First-principles data

Mg2InSbN4 [Pmn21] | r2SCANh | formation energy: -0.4 eV/atom
Cr3Si-type V3Ni | r2SCAN meta-GGA | formation energy: -0.2 eV/atom